Simulation summary

1. SiSn3Zr5 (space group P6_3/mcm, #193), r²SCAN geometry: LAK ballistic conductance per unit area across the (0001) plane 0.418 ×10¹⁵ S/m², ballistic conductance per unit area across the (10-10) plane 0.235 ×10¹⁵ S/m², ballistic conductance per unit area across the (11-20) plane 0.242 ×10¹⁵ S/m², ballistic conductance per unit area across the (10-11) plane 0.376 ×10¹⁵ S/m²
2. Li2AuSb (space group F-43m), r2SCAN structure: r²SCAN+SOC (remark: the lattice has imaginary phonons at 295 K in one or more functionals) ballistic conductance per unit area across the (001) plane 0.0595 ×10¹⁵ S/m², ballistic conductance per unit area across the (110) plane 0.0594 ×10¹⁵ S/m², ballistic conductance per unit area across the (111) plane 0.0573 ×10¹⁵ S/m²
3. CrB-type ZrAl (space group Cmcm), r2SCAN structure, axes a < c < b: PBEsol ballistic conductance per unit area across the (001) plane 0.413 ×10¹⁵ S/m², ballistic conductance per unit area across the (100) plane 0.816 ×10¹⁵ S/m², ballistic conductance per unit area across the (010) plane 0.404 ×10¹⁵ S/m², ballistic conductance per unit area across the (110) plane 0.791 ×10¹⁵ S/m², ballistic conductance per unit area across the (101) plane 0.713 ×10¹⁵ S/m², ballistic conductance per unit area across the (011) plane 0.414 ×10¹⁵ S/m²
4. AuCu3-type In3Y (space group Pm-3m, #221), r²SCAN geometry: r²SCAN+SOC ballistic conductance per unit area across the (001) plane 0.657 ×10¹⁵ S/m², ballistic conductance per unit area across the (110) plane 0.657 ×10¹⁵ S/m², ballistic conductance per unit area across the (111) plane 0.646 ×10¹⁵ S/m²
5. GeRhTa (space group Pnma, #62), r2SCAN-optimized geometry with lattice parameters b < a < c: LAK ballistic conductance per unit area across the (001) plane 0.104 ×10¹⁵ S/m², ballistic conductance per unit area across the (100) plane 0.111 ×10¹⁵ S/m², ballistic conductance per unit area across the (010) plane 0.126 ×10¹⁵ S/m², ballistic conductance per unit area across the (110) plane 0.122 ×10¹⁵ S/m², ballistic conductance per unit area across the (101) plane 0.104 ×10¹⁵ S/m², ballistic conductance per unit area across the (011) plane 0.121 ×10¹⁵ S/m²
6. AgCa (space group Cmcm, #63), crystal structure from r2SCAN, cell edges a, c, b in order of increasing length: r²SCAN+SOC ballistic conductance per unit area across the (001) plane 0.631 ×10¹⁵ S/m², ballistic conductance per unit area across the (100) plane 0.426 ×10¹⁵ S/m², ballistic conductance per unit area across the (010) plane 0.488 ×10¹⁵ S/m², ballistic conductance per unit area across the (110) plane 0.447 ×10¹⁵ S/m², ballistic conductance per unit area across the (101) plane 0.579 ×10¹⁵ S/m², ballistic conductance per unit area across the (011) plane 0.624 ×10¹⁵ S/m²
7. Sc2Ir5SiB2 (space group P4/mbm), r2SCAN structure: r2SCAN ballistic conductance per unit area across the (001) plane 0.569 ×10¹⁵ S/m², ballistic conductance per unit area across the (100) plane 0.172 ×10¹⁵ S/m², ballistic conductance per unit area across the (110) plane 0.172 ×10¹⁵ S/m², ballistic conductance per unit area across the (101) plane 0.539 ×10¹⁵ S/m², ballistic conductance per unit area across the (111) plane 0.514 ×10¹⁵ S/m²
8. Ti2Rh (space group I4/mmm): PBEsol (remark: not checked against measurements) ballistic conductance per unit area across the (001) plane 0.435 ×10¹⁵ S/m², ballistic conductance per unit area across the (100) plane 0.607 ×10¹⁵ S/m², ballistic conductance per unit area across the (110) plane 0.531 ×10¹⁵ S/m², ballistic conductance per unit area across the (101) plane 0.586 ×10¹⁵ S/m², ballistic conductance per unit area across the (111) plane 0.535 ×10¹⁵ S/m², mean ballistic G/A, averaged over all planes 0.524 ×10¹⁵ S/m²